Calculated properties

compound, case, theory, remark, "O 1s core ionization energy (relative to the vacuum level of the surface with no adsorbate, calibrated using one experimental peak) [eV]", ΔBE(O 1s) vs. the substrate peak [eV]
hydroxylated monoclinic HfO2 (-111) facet with 2.3 terminal OH and 2.3 μ-OH groups per nm², "surface O atom (bonded to Hf, and to W of the adsorbate; accepting an H bond from O; level with the adsorbate-free surface's top heavy atom) beside the adsorbed product of the step O-W(NtBu)2(NMe2)* + H2O → O-W(NtBu)2(OH)* + HNMe2 (earlier: W(NtBu)2(NMe2)2 binds at O-H and loses NMe2 as HNMe2), coverage 0.76 per nm²", PBEsol ΔSCF on r2SCAN+rVV10 geometries, "its lab check passed, but had no case like this; the product may have lower forms", 535.53, 0.18